DFT results

SrAgI6 (space group P-1) | PBEsol | formation energy per atom: -0.88 eV atom⁻¹
monoclinic Al<sub>6</sub>ZnY<sub>2</sub> (space group C2/m) | r2SCAN | formation energy per atom: -0.42 eV atom⁻¹